Calculated properties

formula	symmetry	system	theory	phonon frequency at which cumulative κ_lat reaches 50% of the total [cm^-1]	phonon frequency at which cumulative κ_lat reaches 90% of the total [cm^-1]
Ca2CuRuO6	P21/c	calculated at 600 K	DFT-r2SCAN	81	214
monoclinic lanthanum dititanate	-	calculated at 300 K	DFT-r2SCAN	57	259
full-Heusler Fe2TiGe	Fm-3m	calculated at 600 K	DFT-r2SCAN	168	281
SrVO3Cl	Pnma	calculated at 300 K	DFT-r2SCAN	101	466
bismuth titanate (Bi4Ti3O12)	Pc	calculated at 300 K	DFT-r2SCAN	52	423
indium metaphosphate (InP3O9)	Cc	calculated at 300 K	DFT-r2SCAN	45	250
RbIn(SeO3)2	Pnma	at 300 K	DFT-r2SCAN	41	138
zinc metavanadate (ZnV2O6)	P-1	calculated at 600 K	DFT-r2SCAN	66	544
chalcopyrite zinc germanium arsenide	I-42d	calculated at 600 K	DFT-r2SCAN	46	113
La2Ti2O5Se2	C2/m	calculated at 300 K	DFT-r2SCAN	59	196
W2C	P-31m	at 600 K	DFT-r2SCAN	85	158
Cs3BP2	C2/c	calculated at 300 K	r²SCAN+rVV10	20	52
rutile germanium dioxide	-	calculated at 300 K	DFT-r2SCAN	133	318
MgCr4Se8	F-43m	at 300 K	DFT-r2SCAN	32	84
Ba3PdSn2O9	P-3m1	calculated at 300 K	DFT-r2SCAN	86	331
HfZrC2	P4/mmm	calculated at 300 K	DFT-r2SCAN	117	253
ZnScInS4	Imma	calculated at 300 K	DFT-r2SCAN	37	113
NbS4	C2/c	calculated at 600 K	r²SCAN+rVV10	53	130
Ba2ZnAsN	P21/m	calculated at 600 K	r²SCAN+rVV10	40	111
Hf2TiO6	P42/mnm	calculated at 600 K	DFT-r2SCAN	72	264
Bi2SeS2	R-3m	calculated at 300 K	r²SCAN+rVV10	31	100
FeZr3F15	R-3c	calculated at 600 K	r²SCAN+U	68	226
NaTbSe2	R-3m	calculated at 600 K	r²SCAN+rVV10	65	132
Ti3Sn7O20	Cmmm	at 600 K	DFT-r2SCAN	88	202
lanthanum diselenide (LaSe2)	P21/c	calculated at 600 K	r²SCAN+rVV10	49	122
MgHgZn2S4	I-42m	at 300 K	DFT-r2SCAN	26	123
silver ditungstate (Ag2W2O7)	P-1	calculated at 300 K	DFT-r2SCAN	36	371
rutile ruthenium dioxide	-	calculated at 300 K	DFT-r2SCAN	102	244
WMoSe3S	P3m1	calculated at 600 K	r²SCAN+rVV10	81	129
BaCuSi2O6	I41/acd	at 300 K	DFT-r2SCAN	119	394
RbY2CuS4	Cmcm	calculated at 600 K	DFT-r2SCAN	46	108
Sr3Ga3SbSi2O14	P321	at 300 K	DFT-r2SCAN	56	254